breaking of the Si-N bond by F⁻(aq) in silicon nitride modeled as the cluster Si(NH₂)F₂-NHSiH₃, explicit solvation by 3 further H2O, 1 mol dm⁻³ etchant, by an associative mechanism by DLPNO-CCSD(T)/CBS//B3LYP-D4 plus ωB97M-V/SMD solvation (remark: this method missed its lab check) => Gibbs energy of the seventh transition state relative to the separated reactants (Si-N breaks, 25 °C) 20.5 kJ/mol, relative Gibbs energy of the post-reaction complex (25 °C, separated reactants as zero) -46.8 kJ/mol